When a (100)-oriented KLiZnTe2 surface (space group I-4m2, no. 119) (thickness t = 8.7 Å) is calculated with r²SCAN+D3(BJ)-ATM, the ionisation energy is 4.65 eV. When a (010)-oriented Ag2GeTe3 surface (space group Cc, no. 9) (thickness t = 6.7 Å) is calculated with r2SCAN meta-GGA, the ionisation energy is 5.26 eV. We ran rev-vdW-DF2 on an ultrathin sheet of Hf2ZrSe6 (space group C2/m, no. 12) (N = 2 layers) and found that its ionisation energy is 5.68 eV. We ran v2-sregTM on a (001)-oriented CsPO2H2 surface (space group Pnma, no. 62) (thickness t = 11.9 Å) and found that its ionisation energy is 5.59 eV.